[r2SCAN+rVV10] HP3-silicon(IV) sulfide, (310) surface plane: surface energy σ = 0.82 J m⁻²
[r2SCAN+U] CuBeO2 (P42/mmc, tetragonal), (100) surface plane: surface energy σ = 1.37 J m⁻²
[DFT (r2SCAN)] CuBe3 (R3m, rhombohedral), (10-17) surface plane: surface energy σ = 2.49 J m⁻²
[r2SCAN+rVV10] Pt2ZnAl (I4/mmm), (213) surface: surface energy σ = 1.84 J m⁻²
[DFT (r2SCAN)] Sr2CuPaO6 (P21/c), (100) surface: surface energy σ = 1.10 J m⁻²
[r2SCAN+rVV10] Ba11Ca7B12N24 (C2/m, monoclinic), (20-1) surface plane: surface energy σ = 0.94 J m⁻²
[DFT (r2SCAN)] TiTaP2 (R-3m), (0001) surface: surface energy σ = 0.88 J m⁻²
[DFT (r2SCAN)] AuIn2 (Fm-3m), (331) surface: surface energy σ = 0.67 J m⁻²
[DFT (r2SCAN)] NiRuP6 (C2/m, monoclinic), (001) surface plane, NM calculation: surface energy σ = 1.17 J m⁻²
[DFT (r2SCAN)] V3W13SnBi (I4mm, tetragonal), (001) surface plane: surface energy σ = 0.19 J m⁻²
[r2SCAN+rVV10] Rh2SnAs (Pmn21, orthorhombic), (120) surface plane: surface energy σ = 1.66 J m⁻²
[DFT (r2SCAN)] antiperovskite Fe3ZnC, (110) surface plane: surface energy σ = 2.13 J m⁻²
[DFT (r2SCAN)] Tl2WO4 (thallous tungstate) (P-3m1, trigonal), (10-12) surface plane: surface energy σ = 0.18 J m⁻²
[DFT (r2SCAN)] La3CuSiS7 (P63, hexagonal), (20-21) surface plane: surface energy σ = 0.77 J m⁻²
[DFT (r2SCAN)] L12 Cu3Al, (110) surface plane: surface energy σ = 1.73 J m⁻²
[DFT (r2SCAN)] Hf3Sn2O8 (P21/c, monoclinic), (510) surface plane: surface energy σ = 1.14 J m⁻²
[DFT (r2SCAN)] Lu4Mn4B13C3 (Pm, monoclinic), (20-1) surface plane: surface energy σ = 2.87 J m⁻²
[DFT (r2SCAN)] Pd4Al (I4/m, tetragonal), (001) surface plane: surface energy σ = 1.70 J m⁻²
[DFT (LDA)] K4Nb9O16 (Fmm2, orthorhombic), (100) surface plane: surface energy σ = 0.30 J m⁻²
[DFT (r2SCAN)] RbIn8As7Te2 (P-4m2, tetragonal), (001) surface plane (remark: may be polar): surface energy σ = 0.66 J m⁻²
[DFT (r2SCAN)] Ru3Ga2Al2 (I4/mmm, tetragonal), (001) surface plane: surface energy σ = 1.01 J m⁻²
[DFT (r2SCAN)] Bi2Ge2O7 (Fd-3m, cubic), (210) surface plane (remark: may be polar): surface energy σ = 0.80 J m⁻²
[DFT (r2SCAN)] Sr2MnAlO5 (Ima2), (110) surface: surface energy σ = 1.18 J m⁻²
[DFT (r2SCAN)] MgTiGe3O9 (R-3, rhombohedral), (0001) surface plane: surface energy σ = 0.99 J m⁻²
[DFT (r2SCAN)] CaCdBe(SeO4)F4 (I-4m2), (100) surface: surface energy σ = 0.35 J m⁻²
[DFT (r2SCAN)] NaLu6Pt7 (R-3, rhombohedral), (3-2-12) surface plane: surface energy σ = 1.23 J m⁻²
[DFT (r2SCAN)] Ta2NbW4Re2 (I4/mmm), (107) surface: surface energy σ = 3.59 J m⁻²
[DFT (r2SCAN)] Nb2CoOsSn2 (I-42d, tetragonal), (100) surface plane: surface energy σ = 1.95 J m⁻²
[DFT (r2SCAN)] ReSi3P3 (R3m, rhombohedral), (10-17) surface plane (remark: may be polar): surface energy σ = 1.25 J m⁻²
[DFT (r2SCAN)] CoCuZnGa (F-43m), (331) surface: surface energy σ = 1.46 J m⁻²
[DFT (r2SCAN)] B82 Ni2In, (0001) surface plane, NM calculation: surface energy σ = 1.17 J m⁻²
[DFT (r2SCAN)] Ag9Cu3V4O16 (P1, triclinic), (021) surface plane (remark: may be polar): surface energy σ = 0.48 J m⁻²